DFT results

We ran evGW0@r2SCAN on TlRb$_2$I$_3$ (Immm, No. 71) ((001) biaxial strain, ε = +0.75%) and found that its calculated E$_g$ is 5.69 eV. We ran r²SCAN on BiBa$_4$Te$_2$Br (I4/mmm, No. 139) and found that its volume is 43.8 Å³/atom. When vanadium monoxide (R$\bar{3}$m, No. 166) is calculated with TPSS, the calculated E$_g$ is 0.00 eV. When AgSrSCl (P4/nmm, No. 129) is calculated with GGA-PBEsol, the frequency of the lowest Γ-point optical mode (negative values denote imaginary frequencies) is 45.35 cm-1.